First-principles data

1. ScY3O6 (R-3, rhombohedral), uniaxial [11-20] strain of -2%: PBEsol calculated energy band gap 4.5 eV
2. Ge3STe2 (Cm, monoclinic): WC calculated min. direct gap 0.466 eV
3. Sn2Ge2S3Se (Cm, monoclinic): WC (remark: doubtful: it includes the strain energy of another functional's geometry) ΔEf -0.4 eV/atom
4. WTa4 (R-3m, rhombohedral): SOGGA mean atomic volume 17 Å³ per atom
5. Sb2AlAs3 (P-3m1, trigonal): r2SCAN mean atomic volume 22 Å³ per atom
6. Cd3MgS4 (P3m1, trigonal), uniaxial [0001] strain of -1.5%: PET-OMAD-S+D3(BJ) (machine-learned potential) mean atomic volume 23 Å³ per atom
7. TiNbC2 (P-6m2): HISS mean atomic volume 12 Å³ per atom
8. Bi3Al2Ga (Pmn2_1, orthorhombic): revTPSS calculated energy band gap 0.0 eV
9. TiCdCu2S4 (I-42m, tetragonal): r2SCAN mean atomic volume 20 Å³ per atom
10. ZnTi4C2P (P-6m2, hexagonal): r2SCAN density of states within about 0.2 eV of the Fermi energy 0.574 states/eV per atom
11. Cu2CdO3 (Pmmn, orthorhombic): v2-sregTM density of states within about 0.4 eV of the Fermi energy 0.291 states/eV per atom
12. CoTi2 (I4/mcm, tetragonal), in the unit cell of Zr2Co: r2SCAN minimum optical phonon frequency ω_min at the Γ point (imaginary modes negative) -52.76 cm-1